According to MACE-MPA-0+D3(BJ) (machine-learned potential), rocksalt rubidium fluoride in Fm-3m has a longitudinal sound speed in the polycrystalline material of 3.370 km s⁻¹, a transverse sound velocity vt of the polycrystalline aggregate of 1.869 km s⁻¹ and a Debye temperature from elastic wave velocities of 219.8 K. As measured, RbF (Fm-3m) has a longitudinal speed of sound of 3.416 km/s (rock salt, 295 K, Hill average of single-crystal constants, ultrasonic pulse), a transverse speed of sound of 1.828 km/s (rock salt, 295 K, Hill average of single-crystal constants, ultrasonic pulse) and a Debye temperature of 222 K (rocksalt, from elastic constants, zero-temperature value from experimental elastic constants).
At the SevenNet-l3i5 (machine-learned potential) level, cubic TaRu2Ag in Fm-3m shows a longitudinal sound speed in the polycrystalline material of 4.703 km s⁻¹, a transverse sound velocity vt of the polycrystalline aggregate of 1.724 km s⁻¹ and a Debye temperature from elastic wave velocities of 231.6 K.
According to DFT (PBEsol), B2 AlPd in Pm-3m has a longitudinal sound speed in the polycrystalline material of 5.597 km s⁻¹, a transverse sound velocity vt of the polycrystalline aggregate of 2.670 km s⁻¹ and a Debye temperature from elastic wave velocities of 369.7 K.
At the MACE-MPA-0 (machine-learned potential) level, Co8CN in Fm-3m shows a longitudinal sound speed in the polycrystalline material of 6.455 km s⁻¹, a transverse sound velocity vt of the polycrystalline aggregate of 3.596 km s⁻¹ and a Debye temperature from elastic wave velocities of 552.0 K.